DFT results

Q: What does transition-state theory on rev-vdW-DF2//r2SCAN+rVV10 give for the reaction [C2H3O2]* + RuCp2 → C5H5* + [C2H3O2]Ru(C5H5) (RuCp2 = bis(cyclopentadienyl)ruthenium) at a full inhibitor layer of acetic acid (bound by AcOH + OH* → C2H3O2* + H2O; 3.4 per nm²) on amorphous SiO2 with 4.1×10¹⁴ OH/cm² (surface cell area 1.45 nm², p = 10 Pa) (remark: not checked against measurements; from a constrained structure, not a true saddle; one patch of a glass that a learned potential made; the slab has a lower form; with estimated vibrations)?
A: The log10 of the rate constant from the adsorbed state in s⁻¹ at 250 °C is -24.5.

Task: estimate the transition-state theory on rev-vdW-DF2//r2SCAN+rVV10 result for the reaction Ru(PhEt)(Et-chd) → Ru(PhEt)* + Et-chd (Ru(PhEt)(Et-chd) = (1-ethyl-1,4-cyclohexadiene)(ethylbenzene)ruthenium) at a full inhibitor layer of acetylacetone (enol) (bound by Hacac + NH2* → C5H7O2* + NH3; 3.4 per nm²) on NH2/NH-terminated amorphous Si3N4 (4.3 NH2/nm², 4.3 NH/nm²) (surface cell area 1.16 nm², p = 10 Pa) (remark: not checked against measurements; crowded by its periodic images; from a constrained structure, not a true saddle; its edge-sharing tetrahedra may be unusually reactive; one patch of a glass that a learned potential made; the slab has a lower form; with estimated vibrations).
Answer: log10 of the rate constant from the adsorbed state in s⁻¹ at 250 °C -39.7